Calculated properties

compound, symmetry, system, functional, remark, result
zirconium palladium germanide Zr2Pd9Ge, No. 123, "Nb on the Zr site, 1 of 4 replaced", DFT-HSE06, "doubtful: the average over energy may be far from the value at the Fermi level itself, and can even change the other way", density of states N(E) averaged over approximately EF ± 0.4 eV 0.275 states/eV per atom
cesium rubidium palladium selenide CsRbPdSe2, No. 12, -, DFT-r2SCAN, doubtful, directional harmonic mean hole mass ⟨1/mh*⟩⁻¹ 1.357 m_0
Pt-Au-In compound PtAu3In2, No. 12, -, PET-OMAD-S (machine-learned potential), doubtful: it relaxed to a cell whose proportions differ from the given one's by over 8%, atomic volume 18.6 Å³/atom
Mg6SiCTe2, No. 225, -, PET-OMAD-S (machine-learned potential), -, polycrystalline shear modulus in the Voigt-Reuss-Hill approximation 27.44 GPa; Hill-averaged Young's modulus 71.13 GPa; maximum phonon frequency at Γ (simulation cell) 558.0 cm^-1; VRH Poisson's ratio 0.296; longitudinal wave velocity of the polycrystalline aggregate 5.207 km/s; transverse acoustic velocity vT in polycrystalline form 2.803 km/s